DFT results

Cs2Ag2CrSe4 (cesium silver chromium selenide) in Ibam by r²SCAN+rVV10 (remark: the magnetic order is undecided) → largest atomic magnetic moment 2.14 μ_B, net magnetization 0.09 T, ferromagnetic stabilization energy relative to the lowest competing magnetic order 1 meV per magnetic atom
scheelite-type terbium orthoarsenate by DFT (PBE) (remark: 4f levels left out) → computed band gap 3.77 eV
CsH in Cmcm by G0W0 with the Bethe-Salpeter equation (from r²SCAN) → computed G0W0+BSE optical gap 4.14 eV, lowest direct excitonic transition energy from G₀W₀ and the Bethe–Salpeter equation 4.21 eV, computed exciton binding energy E_b accounted for in the optical band gap 0.52 eV; vs measured: CsH (Fm-3m): band gap = 4.4 eV (at zero pressure)
Ca2LaFe3O8 in R-3m by r²SCAN+U → ΔE_f -2.39 eV per atom
AgMn2O4 in P2/m by hybrid DFT (HSE06) → electronic band gap at the HSE06 level 1.67 eV
m-lithium zirconium oxide by r²SCAN+D4 → magnetic moment 0.00 Bohr magnetons per atom
elpasolite Rb2KCrF6 by r²SCAN+U → computed direct band gap 4.27 eV
GdAlBr (gadolinium aluminum bromide) in P-3m1 by r²SCAN+rVV10 → volume 27.4 Å³/atom